Ba2TlTaO6 (space group Fm-3m), +1.6% uniaxial strain along [001], other dimensions held | GGA-PBEsol (remark: without LO-TO splitting) | maximum zone-center phonon frequency (no LO-TO splitting): 785 cm-1
IrLiS$_{2}$ (space group R$\bar{3}$m, #166) | r2SCAN+D3(BJ) (remark: without LO-TO splitting) | maximum zone-center phonon frequency (no LO-TO splitting): 348 cm-1
CuAgHf (space group I4mm, #107) | GGA-PBEsol | softest optical mode frequency at q = 0 (negative if unstable): 129.9 cm-1
Ca$_{2}$K$_{3}$F$_{7}$ (space group I4/mmm, #139) | GGA-PBEsol (remark: without LO-TO splitting) | maximum zone-center phonon frequency (no LO-TO splitting): 436 cm-1